rev-vdW-DF2 predicts that a single W dopant replacing a host atom 4.3 Å under the Rh(111) surface has a z(W) − z(top atoms of clean surface) of -4.33 Å, an off-center displacement of W of 0.01 Å, a r(W–nearest Rh) of 2.66 Å, an AIM atomic charge q_W of 1.08 e and a greatest distance moved by a host atom of 0.05 Å.

rev-vdW-DF2 predicts that a single W dopant replacing a host atom 3.6 Å under the Cu(100) surface has a z(W) − z(top atoms of clean surface) of -3.55 Å, an off-center displacement of W of 0.00 Å, a r(W–nearest Cu) of 2.57 Å, an AIM atomic charge q_W of 0.51 e and a greatest distance moved by a host atom of 0.11 Å.

rev-vdW-DF2 gives a single W dopant replacing a host atom 0.7 Å under the Ru(10-10) surface a z(W) − z(top atoms of clean surface) of -0.69 Å, an off-center displacement of W of 0.01 Å, a r(W–nearest Ru) of 2.63 Å, an AIM atomic charge q_W of 0.74 e and a greatest distance moved by a host atom of 0.04 Å.

rev-vdW-DF2 predicts that tungsten replacing one host atom in the outermost plane of the niobium (110) surface has a z(W) − z(top atoms of clean surface) of -0.14 Å, an off-center displacement of W of 0.14 Å, a r(W–nearest Nb) of 2.67 Å, an AIM atomic charge q_W of -0.73 e and a greatest distance moved by a host atom of 0.06 Å.

rev-vdW-DF2 predicts that substitutional W at the Al site 2.2 Å below the Al/Ir-terminated IrAl(110) surface has a z(W) − z(top atoms of clean surface) of -2.08 Å, an off-center displacement of W of 0.17 Å, a r(W–nearest Ir) of 2.48 Å, a r(W–nearest Al) of 3.00 Å, an AIM atomic charge q_W of 1.17 e and a greatest distance moved by a host atom of 0.13 Å.

rev-vdW-DF2 predicts that a single W dopant replacing a host atom 3.8 Å under the Ir(100) surface (remark: the real surface reconstructs, unlike this one) has a z(W) − z(top atoms of clean surface) of -3.78 Å, an off-center displacement of W of 0.01 Å, a r(W–nearest Ir) of 2.70 Å, an AIM atomic charge q_W of 1.17 e and a greatest distance moved by a host atom of 0.05 Å.

rev-vdW-DF2 predicts that W in place of one Si atom 5.4 Å below the Si-terminated C49-TiSi2(021) surface (axes a < c < b) (remark: the real surface would probably be partly covered by its own adatoms) has a z(W) − z(top atoms of clean surface) of -5.68 Å, an off-center displacement of W of 0.60 Å, a r(W–nearest Si) of 2.60 Å, a r(W–nearest Ti) of 2.63 Å, an AIM atomic charge q_W of -0.25 e and a greatest distance moved by a host atom of 0.31 Å.

rev-vdW-DF2 predicts that tungsten incorporated at one Si lattice site 2.5 Å beneath the Si-terminated (112) surface of MoSi2 (tetragonal) has a z(W) − z(top atoms of clean surface) of -2.35 Å, an off-center displacement of W of 0.26 Å, a r(W–nearest Mo) of 2.57 Å, a r(W–nearest Si) of 2.58 Å, an AIM atomic charge q_W of 0.28 e and a greatest distance moved by a host atom of 0.71 Å.